Calculated properties

Task: estimate the DFT-PBEsol result for Cu2ZnCl4 [I-42m].
Answer: energy gain on electron self-trapping from the first-principles polaron equations 0.00 eV, ε_CBM − ε for the electron polaron eigenvalue ε of the polaron equations 0.00 eV and maximum atomic displacement around the self-trapped electron 0.000 Å